bare wurtzite ZnO(10-10), surface Zn atom (bonded to 3 O, and to N of the adsorbate; 0.3 Å above the adsorbate-free surface's top heavy atom) beside the adsorbed product of the step SiH3* → SiH2* + H* (earlier: SiH3(NiPr2) dissociates at its bond to NiPr2), coverage 0.75 per nm²; HSE06 ΔSCF on r²SCAN+rVV10 geometries (remark: its lab check passed, but had no case like this; its calibration, in a metal, may not carry over; the product may have lower forms); core-level Zn 2p3/2 binding energy (from the vacuum level of the adsorbate-free surface, calibrated to one measured line) 1027.00 eV